First-principles data

At the r²SCAN+rVV10 level, the reaction O-H* + Ru(EtCp)2 → O-Ru(EtCp)* + EtCpH (Ru(EtCp)2 = bis(ethylcyclopentadienyl)ruthenium) at a full inhibitor layer of acetylacetone (enol) (bound by Hacac + OH* → C5H7O2* + H2O; 2.8 per nm²), less one molecule per cell, on wurtzite CoO(0001) with 5.7 bridging OH per nm² (a model of cobalt's native oxide) (1.40 nm² cell) (remark: not checked against measurements; other bonds change too) shows an energy of the adsorbed products relative to the separated reactants of 1.31 eV and an overall energy change of reaction from isolated reactants to isolated products of 2.40 eV.

At the RPBE//rev-vdW-DF2 level, the bond scission of adsorbed Mo(C<sub>2</sub>H<sub>5</sub>)Br<sub>3</sub> that gives Mo(C<sub>2</sub>H<sub>4</sub>)Br<sub>3</sub>* and H* on molybdenum (110) shows a reaction barrier measured from the adsorbed reactant of 0.83 eV.

According to r²SCAN, a Zn atom (bonded to 4 O; 2.99 Å from the defect) at interstitial H (charge -1; as a hydroxyl; nearest metals Zn at 2.3 Å, Zn at 2.5 Å, Zn at 2.6 Å, In at 2.7 Å and Zn at 3.0 Å) in In-Zn-O in the amorphous phase (In:Zn at. ratio 1:3) (remark: such values missed their lab check; a learned potential made the glass; it may ionize in a larger cell; metals trap two of the electrons, and in HSE06 such forms are almost never as stable as charge +1) has a ⁶⁷Zn quadrupolar coupling constant C_Q of 11.1 MHz and an asymmetry parameter η of the electric field gradient tensor of 0.14.

At the PBE0-D3(BJ) level, the gas-phase reaction Al(CH3CH(CH2)CH3)2(hfac) → Al(CF2C(O)CHC(CF3)O)(CH3CH(CH2)CH3) + CH3CH(CH2F)CH3 (hfac: hexafluoroacetylacetonate) (remark: not checked against measurements) shows a reaction enthalpy at 298 K of 108.9 kJ mol⁻¹ and a reaction entropy ΔS at T = 298 K and p = 1 bar of 199 J/(mol K).

According to LAK ΔSCF on r²SCAN geometries, an O atom (of a hydroxyl; neighbours Ga at 1.92 Å (which has 5 O), Ga at 2.04 Å (5 O); H at 0.973 Å; 0.97 Å from the defect) at interstitial H (charge +1; as a hydroxyl; nearest metals Ga at 2.4 Å, Ga at 2.4 Å, Ga at 2.7 Å, Ga at 2.8 Å and Ga at 3.0 Å) in In-Ga-O in the amorphous phase (In:Ga at. ratio 1:2) (remark: a learned potential made the glass; includes a lasting rearrangement of the glass; without the cell's charged background, about 0.2 eV higher per unit of positive charge) has an E<sub>B</sub>(O 1s) − ⟨E<sub>B</sub>(O 1s, defect-free film)⟩ of 1.10 eV.

According to GGA-PBEsol, tetragonal (P42/nmc) HfO<sub>2</sub> with Zr on 75% of the cation sites, the dopants occupying adjacent cation planes in turn, normal to the b axis of the polar phase (stress-free, Zr24Hf8O64 cell) has a smallest of the three pseudocubic lattice parameters of 5.063 angstrom, a b<sub>pc</sub> (a<sub>pc</sub> ≤ b<sub>pc</sub> ≤ c<sub>pc</sub>) of 5.063 angstrom and a longest pseudocubic lattice parameter of 5.176 angstrom.

According to r²SCAN, an O atom (bonded to 3 In; 3.11 Å from the defect) at interstitial H (charge -1; as H on metal; nearest metals In at 1.8 Å, Zn at 1.8 Å, In at 3.0 Å, Zn at 3.1 Å and Zn at 3.2 Å) in amorphous In-Ga-Zn oxide (In:Ga:Zn = 2:1:2) (remark: such values missed their lab check; a learned potential made the glass; usually not the lowest form at this charge) has an electric quadrupole coupling constant C_Q of the O-17 nucleus of 3.77 MHz and an asymmetry parameter η of the electric field gradient tensor of 0.26.

At the r²SCAN-D4//ωB97X-D3(BJ) level, gaseous Re(NMe2)⁻ (sextet, anion of: (dimethylamido)rhenium) shows an electronic energy of the quartet relative to the sextet of 0.42 eV.

At the r²SCAN level, an O atom (of a hydroxyl; neighbours Zn at 2.04 Å (which has 4 O), Zn at 2.18 Å (4 O), In at 2.18 Å (6 O); H at 0.989 Å; 0.99 Å from the defect) at interstitial H (charge -1; as a hydroxyl; nearest metals In at 2.5 Å, Zn at 2.5 Å, In at 2.6 Å, In at 2.6 Å and Zn at 2.7 Å) in amorphous In-Ga-Zn oxide (In:Ga:Zn = 2:1:1) (remark: not checked against measurements; a learned potential made the glass; metals trap two of the electrons, and in HSE06 such forms are almost never as stable as charge +1; without the cell's charged background, about 0.2 eV higher per unit of positive charge; with the core hole its sign may differ) shows an initial-state chemical shift of the O 1s binding energy from its mean in the defect-free film of 1.07 eV and an O 1s binding energy shift in the initial-state approximation, relative to the same atom without the defect of 0.48 eV.

At the PBEsol on r²SCAN+rVV10 geometries level, La on the Hf sublattice at the 180° domain boundary on (010) in polar orthorhombic HfO<sub>2</sub> (Pca2_1, No. 29) (with the tetragonal pattern reversed and the polar layers in register, which is locally Pbca, charge -1, defect at (0, 0, 0) of the non-polar parent's cell, one defect per 106 Å² of wall, wall moving with oxygen crossing the cation plane) (remark: not checked against measurements; uncorrected for its images' field, which can attract the wall) shows an activation energy of the single wall step that crosses the defect, taken in the easier direction of 1.483 eV, an energy barrier for the domain wall to step through the defect in the harder direction of 1.584 eV, a largest overall uphill energy for the domain wall to get past the defect, easier of the two directions of 1.607 eV and an overall energy barrier for the domain wall to pass the defect, harder direction of 1.683 eV.

According to scalar-relativistic PBE0, a single gas-phase pair of neutral O and Ca atoms (lowest electronic state found, relative to the separate atoms) (remark: not checked against measurements) has a potential energy of interaction with the atoms 1.4 Å apart of -0.793 eV and a potential energy of interaction with the atoms 1.5 Å apart of -2.651 eV.

At the HSE06 on r²SCAN geometries level, an O atom (bonded to 1 In and 3 Zn; 3.11 Å from the defect) at an O vacancy holding one H (charge -1; as H on metal; the missing O was bonded to 4 Zn; nearest metals Zn at 1.9 Å, Zn at 2.1 Å, Zn at 2.1 Å, Zn at 2.8 Å and Zn at 3.0 Å) in amorphous mixed oxide of indium, gallium and zinc in the atomic proportions 1:1:4 (remark: such values missed their lab check; a learned potential made the glass; it may ionize in a larger cell; metals trap two of the electrons, and in HSE06 such forms are almost never as stable as charge +1; the sign means little, as η is near 1) shows an electric quadrupole coupling constant C_Q of the O-17 nucleus of 1.95 MHz.